* Pr2O2Te (I4/mmm, No. 139), Te vacancy (V_Te): HSE06 (remark: further charges may be stable; 4f levels left out) trap level Et − Ev (+2/+1) 1.83 eV, trap depth Ec − Et (+2/+1) 0.54 eV, trap level Et − Ev (+1/0) 2.20 eV, trap depth Ec − Et (+1/0) 0.16 eV
* Zn4BeS5(001) surface (I-4m2, No. 119), terminated by a half layer of Be over S, from the bulk band edges: r2SCAN EA 2.99 eV
* high-temperature Ru2Ge3(102) surface, terminated by Ge over Ge and Ge, from the bulk band edges: r2SCAN EA 3.96 eV
* FeIn(AsO4)2(100) surface (I-4m2, No. 119), terminated by 2 O over FeInAs2O4, from the bulk band edges: HSE06 VBM depth below vacuum 9.34 eV
* bixbyite In2O3 (Ia-3), Ti on In's site next to interstitial H: r2SCAN association energy for (Ti_In–H_i)^+2 formed from Ti_In^+1 + H_i^+1 (isolated defects minus complex) -0.26 eV
* inverse spinel MgGa2O4 (P4122, No. 91), Cl-on-O substitution (Cl_O), Wyckoff 8d, x = 0.01, y = 0.26, z = 0.75, optimal growth conditions for forming this defect: r2SCAN with HSE06 band edges (remark: further charges may be stable) ΔEf(q = +1) with the Fermi energy at the VBM -1.35 eV
* 4H-SiC, Pb-on-C substitution (Pb_C), Wyckoff position 2b at (1/3, 2/3, 0.44): r2SCAN with HSE06 band edges unpaired electron number in the q = +1 state 1, unpaired electron number in the q = 0 state 0.00
* TaH (Cccm), (110) surface, ending in half a plane of TaH2 over Ta: r2SCAN surface energy σ 2.42 J/m²
* BaAgSeBr (R-3m, No. 166): r2SCAN+rVV10 lattice strain on going from bulk to free-standing monolayer -0.6 %, bulk interlayer spacing 13.41 Å, shortest interlayer contact 3.84 Å
* MgZnRhO4 (Imma), (110) surface, ending in Zn over MgRhO4 and, on the other side, ending in MgRhO4 over Zn: r2SCAN average surface energy 1.46 J/m², isotropic part of the mean tensile surface stress 0.0 N/m
* BaPr2Sc2O7 (P42/mnm), interstitial H: r2SCAN with HSE06 band edges (remark: further charges may be stable; 4f levels left out) trap level Et − Ev (+1/−1) 3.20 eV, trap depth Ec − Et (+1/−1) 1.98 eV
* Li4SeO5 (C2/c, No. 15), N-on-O substitution (N_O), 4e site (0, 0.37, 0.25): r2SCAN with HSE06 band edges trap level Et − Ev (0/−1) 2.75 eV, trap depth Ec − Et (0/−1) 2.06 eV
* Sc3InS6 (R3, No. 146), N-on-S substitution (N_S), Wyckoff site 9b, x = 0.0, y = 0.69, z = 0.6, growth conditions minimizing the defect formation energy: r2SCAN with HSE06 band edges (remark: further charges may be stable) ΔEf(q = +3) with the Fermi energy at the VBM 1.60 eV, ΔEf(q = +2) with the Fermi energy at the VBM 2.02 eV, ΔEf(q = +1) with the Fermi energy at the VBM 2.30 eV, ΔEf(q = -1) with the Fermi energy at the VBM 3.22 eV
* Sr3Ag4In4(001) surface (Immm, No. 71), terminated by Ag over 2 In: r2SCAN out-of-plane displacement of outer silver atoms (positive away from the slab centre) -0.36 Å
* ordered Sc0.125Al0.875N (Cm, No. 8), N vacancy (V_N), Wyckoff position 2a (0.76, 0, 0.65): r2SCAN with HSE06 band edges (remark: further charges may be stable) photoluminescence linewidth at 300 K for recombination of a valence-band hole with the defect in charge state 0 0.55 eV
* chalcopyrite BeSiN2(102) surface, terminated by BeSiN2 over BeSiN2: r2SCAN surface energy σ 2.87 J/m²
* ordered GaSb0.5P0.5 (I-42d, No. 122), H interstitial defect (H_i), under the most favorable growth conditions for the defect: r2SCAN with HSE06 band edges ΔHf (EF = E_VBM + Eg/2) 1.97 eV
* BeTe (F-43m, No. 216), N-on-Te substitution (N_Te), under the most favorable growth conditions for the defect: r2SCAN with HSE06 band edges ΔHf (EF = E_VBM + Eg/2) 2.00 eV
* ordered ZnTe0.8S0.2(152) surface (Imm2, No. 44), terminated by Zn over Zn3Te4S, from the bulk band edges: r2SCAN+rVV10 EA 3.81 eV
* Sc2Te0.75Se2.25 (Fddd, No. 70), random solid solution: HSE06 calculated energy gap 1.07 eV
* Gd2(C3H2O6)3·6H2O(01-12) surface (R32, No. 155), terminated by O (out of HO) over H (out of HO) and CHO, from the bulk band edges: HSE06 VBM depth below vacuum 7.88 eV
* Sr3ZnPtO6 (R-3c), Li on Zn's site: r2SCAN with HSE06 band edges (remark: further charges may be stable) trap level Et − Ev (0/−1) 0.86 eV, trap depth Ec − Et (0/−1) 3.54 eV
* Sc2Fe(001) surface (I4/mmm, No. 139), terminated by Sc over Fe: r2SCAN workfunction 3.26 eV
* Te2SeO7 (Pmn21, No. 31), C-on-O substitution (C_O), Wyckoff position 2a (0, 0.66, 0.56): r2SCAN+rVV10 with HSE06 band edges (remark: further charges may be stable) trap level Et − Ev (+2/0) 1.91 eV, trap depth Ec − Et (+2/0) 2.64 eV, trap level Et − Ev (−1/−2) 2.85 eV, trap depth Ec − Et (−1/−2) 1.69 eV